First-principles data

Formula & Symmetry & Case & Theory & Remark & Surface energy per unit area [J/m2] \\
\hline
Cd4ZnS3Se2 & Cm & (010) surface, 4.1 Å film & vdW-DF-cx & doubtful: it includes the strain energy of another functional's geometry & 0.46 \\